{"formula": "Ga on S's site in free-standing monolayer 2H-MoS2", "xc": "rev-vdW-DF2", "remark": "such values missed their lab check", "ε(+/0) − Ev [eV]": 0.52, "Ec − ε(+/0) [eV]": 1.21, "position of the +1/0 defect transition level relative to E_vac [eV]": -5.64, "ε(0/-) − Ev [eV]": 1.48, "Ec − ε(0/-) [eV]": 0.25, "position of the 0/-1 defect transition level relative to E_vac [eV]": -4.68}